NiSe (nickel(II) selenide) (space group Cmcm, orthorhombic) / DFT-LDA / G-modulus 41 GPa / E 110 GPa
Li₂Sc₃Zr₅N₉ (space group Pm, monoclinic) / r²SCAN / G-modulus 134 GPa / E 324 GPa
Hf₂MoSi₂ (space group P4/mbm, tetragonal) / r²SCAN / G-modulus 118 GPa / E 292 GPa
IrPt3Si2 (space group P-4m2) / r²SCAN / G-modulus 93 GPa / E 248 GPa
InGaSeS (space group R3m, rhombohedral) / r2SCAN+rVV10 / G-modulus 19 GPa / E 47 GPa
Ta₆MoN₇ (space group P6̄2m, hexagonal) / r²SCAN / G-modulus 179 GPa / E 455 GPa
FeNi5Ge3 (space group P63/mcm) / r²SCAN / G-modulus 43 GPa / E 119 GPa
KZr2Se4 (space group Pnma) / r2SCAN+rVV10 / G-modulus 33 GPa / E 84 GPa
ZrAuIn (space group F4̄3m, cubic) / DFT-LDA / G-modulus 57 GPa / E 150 GPa
MgHf(BO₃)₂ (space group R3̄, rhombohedral) / r²SCAN / G-modulus 87 GPa / E 218 GPa
α-pentatantalum trisilicide (space group I4/mcm, tetragonal) / r²SCAN / G-modulus 124 GPa / E 315 GPa
NaPaO₃ (space group R3̄, rhombohedral) / r²SCAN / G-modulus 22 GPa / E 60 GPa
Hf₂TiNb₄C₅ (space group P3m1, trigonal) / r²SCAN / G-modulus 150 GPa / E 372 GPa
Li2WO4·H2O (space group P21) / r²SCAN / G-modulus 15 GPa / E 37 GPa
FeSb₈(BF₄)₇F₃₆ (space group Pm, monoclinic) / r2SCAN+rVV10 / G-modulus 7 GPa / E 19 GPa
TaWTcC₂N (space group Pmm2, orthorhombic) / r²SCAN / G-modulus 265 GPa / E 646 GPa